Calculated properties

compound  symmetry  system  theory  remark  result
Si0.5Ge0.5(001) channel strained to Si with HfO2/SiO2 as gate dielectric  -  O atom (bonded to 2 Si at 1.61 to 1.65 Å with an angle of 148°; 2.2 Å from the defect's centre; 1.1 Å into the amorphous SiO2 from the Si0.5Ge0.5/SiO2 interface at the channel's upper face) at an O vacancy (charge 0; 0.1 Å into the amorphous SiO2 from the Si0.5Ge0.5/SiO2 interface at the channel's upper face) in a stack  HSE06  one small model of the interface; the alloy is an ordered stand-in  net charge on O from ground-state IAO population analysis -0.90 e
Mo  Im-3m  random substitution of molybdenum by sulfur, 3.0 per 100 lattice sites  PBEsol  -  density of states at the Fermi level 0.62 states/(eV atom)
polar o-phase (Pca21) Hf0.5Zr0.5O2 (001) film with 6 layers of metal ions and vacuum on both sides  -  polar axis c, Hf and Zr in alternate planes, 1×2 cell, with 2 × (OH⁻ added on the positive face and H⁺ added on the negative face), doped with 1 Ta for Hf and 1 N for O per 53 Å² cell, dopants in the middle layers  r2SCAN+rVV10  not checked against measurements  average effective coordination number of Ta 6.7; average Ta bond length 2.058 Å; average Bader charge of Ta 2.94 e; average cation coordination of N 4; average N bond length 2.140 Å; average Bader charge of N -1.65 e
InP  -  N_i defect, neutral, 1 unpaired electron  HSE06 (partly with r2SCAN force constants) + T-matrix and Boltzmann transport  the same calculation in r2SCAN missed its lab check; leaves out scattering by the defect's spin or reorientation; from a small supercell, whose images affect the defect strongly; rough, as an atom is too loosely held to be harmonic  critical defect concentration for a 10% drop in κ_L at 300 K 1.7e+18 cm^-3; critical defect concentration for a 50% drop in κ_L at 300 K 4e+19 cm^-3
beta-Ga2O3  C2/m  Ca on Ga's site next to a vacancy of Ga, charge -1, spin 1/2, on the Ga site with 4 O at a mean 1.84 Å and the Ga site with 6 O at a mean 2.00 Å, about C1 symmetry, nucleus: Ga with 6 O at 1.93 to 2.18 Å, 2.18 Å from the atom with the most spin  DD-PBE0 on HSE06 geometries  the isotropic part lacks core polarization  gallium-69 contact hyperfine constant -12.0 MHz; dipolar hyperfine coupling T(⁶⁹Ga) (A∥ = A_iso + 2T) 1.87 MHz
Cl_ad on the S-terminated surface of free-standing monolayer WSSe (Janus 2H)  -  -  r2SCAN+rVV10  -  equilibrium charge state at midgap 0.00 e
Ge(111):H with one H per top Ge  -  etch step (*Ge)SiCl3 + Cl(g) → *Ge• + SiCl4(g) (Cl• breaking the last Si-Ge back bond, from the Si side), 1.25 nm² cell  HSE06-D3(BJ)//r2SCAN+rVV10  this method missed its lab check on barriers; its electronic state is in doubt; no saddle was found; semilocal DFT tends to lower or remove radicals' barriers  overall activation energy with desorption included, taken as the largest climb from any state to a later one 0.43 eV
InGaZnO4  -  O recoil, layered, Ga/Zn-ordered structure, axes b < a < c, bonded to 3 In and 1 Zn, 182-atom cell at 0 K, kicked about 3° off [010], 43° from pointing at a bonded neighbour, on a line that passes 0.2 Å from the O atom 3.3 Å ahead, one trajectory after a recoil of 14.3 eV  r2SCAN molecular dynamics  may be off, as a trajectory didn't conserve energy well  In–In distance of closest approach in the simulation cell 3.12 Å; minimum In–O pair separation r_min attained in the simulation box 1.66 Å; minimum In–Zn pair separation r_min attained in the simulation box 3.19 Å; O–O distance of closest approach in the simulation cell 1.29 Å; minimum O–Zn pair separation r_min attained in the simulation box 1.72 Å; Zn–Zn distance of closest approach in the simulation cell 2.98 Å
non-crystalline In–Ga–Zn oxide with [In]:[Ga]:[Zn] = 3:1:2  -  metal atom (of those within 4 Å) whose 1s level changes most at interstitial H (charge +1)  r2SCAN  such values missed their lab check, which had only other elements; a learned potential made the glass; some sites aren't minima in HSE06; some sites include a lasting rearrangement of the glass  mean magnitude of the ¹¹⁵In quadrupolar coupling constant C_Q over 11 sites where that atom is In 234 MHz; minimum magnitude of the ¹¹⁵In quadrupolar coupling constant C_Q over 11 In sites 120 MHz; unsigned quadrupolar coupling C_Q of the ¹¹⁵In nucleus, greatest value among 11 sites where the species is In 326 MHz; 1σ dispersion in the magnitude of C_Q (e²qQ/h) for ¹¹⁵In over 11 indium sites 72 MHz; average magnitude of C_Q = e²qQ/h for ¹¹⁵In over the 5 sites with In–O coordination number 5 251 MHz
heteroepitaxial Si0.5Ge0.5 on Si(001) constrained to the substrate's in-plane lattice constant  -  Si atom (bonded to 1 H at 1.71 Å and 4 Si at 2.33 to 2.53 Å; bonded to the added H; 6.3 Å into the Si from the interface) at interstitial H (charge -1; 7.3 Å into the Si from the interface) in a stack  HSE06 ΔSCF  atoms' shifts narrowly missed their lab check; one small model of the interface; the frozen core made Si's shifts 12% too large in test molecules; includes this model's interface dipole  Si 2p binding energy shift referenced to the average in the interior of defect-free Si0.5Ge0.5 -0.43 eV
Al/P co-substituted Pca2₁ Hf0.5Zr0.5O2 (Al on 6.25% of cation sites, P on 6.25% of cation sites)  -  stress-free, one quasi-random Hf14Zr14Al2P2O64 cell  LDA  not checked against measurements  mean electronic dielectric constant 5.07
chlorine-covered germanium (110) surface  -  neutral Al atom on Ge's site, 1.36 nm² cell  RPBE//r2SCAN+rVV10  r2SCAN+rVV10 missed its lab check; includes a rearrangement of the surface; includes the strain of a crowded layer  E_seg(6→1) with the top-site Cl removed as ½ Cl2, negative if favourable 0.31 eV